DFT results

r2SCAN+rVV10 predicts that NdHg (100) [Pm3̄m] deposited on Sb₂S₃ (100) [Pnma] has a shortest film–substrate distance of 2.79 angstrom and an interface dipole barrier of -1.36 eV.
r2SCAN+rVV10 predicts that Im-3m K(110) on Fm-3m TiC(100) has a work of separation of 0.87 J m⁻², a shortest film–substrate distance of 2.90 angstrom and a contact potential difference (CPD) of -2.14 eV.
r2SCAN+rVV10 predicts that TmAu (100) [Pm3̄m] deposited on BaCu₂O₂ (001) [I4₁/amd] has a shortest film–substrate distance of 2.06 angstrom and an interface dipole barrier of 1.18 eV.
r2SCAN+rVV10 predicts that Im-3m Li(110) on Fm-3m CrN(100) has a shortest film–substrate distance of 1.93 angstrom and an interface dipole barrier of -0.68 eV.
dielectric-dependent PBE0 gives the single-layer MoTe₂/B₂O₃ interface (remark: a learned potential made the glass; this method failed its lab check) a calculated insulator band gap of 10.383 eV.
DFT (r2SCAN) gives crystalline HfZrC2 on amorphous HfSiO4 with 4.5 O/nm² between them (remark: a learned potential made the glass) a separated-electrode WF of 4.405 eV.
DFT (r2SCAN) gives a film of HfSn on AlGaN₂ (0001̄) a specific interfacial energy of -1.01 J m⁻².
r2SCAN+rVV10 predicts that Re(0001) on KBr(110) (rock salt structure) has an interfacial distance of 2.71 angstrom.
DFT (r2SCAN) predicts that a film of VPd₃ on AlSb (110) has a specific interfacial energy of -0.62 J m⁻².
DFT (r2SCAN) predicts that MoIr on H-terminated diamond(111) has a specific interfacial energy of 1.93 J m⁻².
DFT (r2SCAN) gives a film of PtGe₂ on Ge (001) a specific interfacial energy of 0.91 J m⁻².
r2SCAN with HSE06 band edges predicts that a film of TaRh₃ on O-terminated diamond (001) (remark: this method failed its lab check) has an n-SBH of 2.96 eV and a p-SBH of 2.34 eV.
r2SCAN+rVV10 with HSE06 band edges gives P213 RuSi(100) on I-42d SiO2(001) a VBO (RuSi relative to SiO₂) of 4.72 eV and a CBO (RuSi relative to SiO₂) of -2.41 eV.
DFT (r2SCAN) gives a film of Os on 4H-SiC (0001̄) a specific interfacial energy of 2.01 J m⁻².
DFT (r2SCAN) predicts that amorphous Ge0.7Si0.3O2 on monolayer WSe2 (remark: a learned potential made the glass; this method failed its lab check) has a volumetric mass density of the gate dielectric of 3.104 g/cm3 and an insulator's high-frequency relative permittivity ε∞ of 2.358.
r2SCAN with HSE06 band edges predicts that a film of Ti₂Ga on Si (110) (remark: this method failed its lab check) has an n-SBH of 0.37 eV and a p-SBH of 0.75 eV.
r2SCAN+rVV10 gives P63/mmc Be(0001) on I4/mcm Ta2Ni(101) a work of separation of 4.22 J m⁻², a shortest film–substrate distance of 2.10 angstrom and a contact potential difference (CPD) of 0.96 eV.
r2SCAN+rVV10 with HSE06 band edges predicts that polar orthorhombic hafnia-type ZrO₂ (110) covered by Cu (001) has an n-SBH of 2.13 eV. Experimentally, Cu on ZrO2 has a Schottky barrier for electrons of 3.25 eV (ALD film on (100) Si, internal photoemission).
r2SCAN with HSE06 band edges predicts that crystalline MoPt on amorphous Al2O3 with 2 O/nm² between them (remark: a learned potential made the glass; doubtful) has a p-SBH of 3.618 eV.
DFT (r2SCAN) gives NiSi2 on Si(111), with segregated P a specific interfacial energy of 0.30 J m⁻².
r2SCAN with HSE06 band edges predicts that HfO₂ with a crystalline RuTi overlayer, with 4.5 interfacial O atoms per nm² (remark: a learned potential made the glass; doubtful) has a p-SBH of 3.887 eV.
r2SCAN with HSE06 band edges predicts that Al₂O₃ with a largely disordered Ba₃Mo overlayer, with 7 interfacial O atoms per nm² (remark: a learned potential made the glass; doubtful) has a p-SBH of 5.43 eV.
r2SCAN+rVV10 with dielectric-dependent hybrid r2SCAN band edges predicts that a CdS (100) [F4̄3m]/InGaAs₂ (001) [P4̄m2] [zincblende (100)] junction, lattice match 4 (remark: not checked against measurements) has a VBO (CdS relative to InGaAs₂) of -1.43 eV and a CBO (CdS relative to InGaAs₂) of 0.58 eV.
r2SCAN+rVV10 gives HfMo₂ (111) [Fd3̄m] deposited on TaTe₂ (201̄) [C2/m] a work of separation of 1.96 J m⁻², a shortest film–substrate distance of 2.70 angstrom and a contact potential difference (CPD) of -0.34 eV.